Computed values

LAK on r2SCAN geometries predicts that an H atom (neighbours In at 1.81 Å (which has 3 O), In at 1.92 Å (5 O); nearest O at 2.71 and 2.78 Å) at an O vacancy holding two H (charge 0; as two H on metals; the missing O was bonded to 2 In and 1 Zn; nearest metals In at 2.0 Å, In at 2.1 Å, Zn at 2.2 Å, Ga at 2.9 Å and Zn at 3.3 Å) in a-InGaZnO4 obtained at a quenching rate of 3 K ps⁻¹ (remark: such values missed their lab check, which had only other elements; a learned potential made the glass) has a ²H quadrupolar coupling constant (C_Q) of 0.077 MHz and an EFG asymmetry parameter η of 0.10.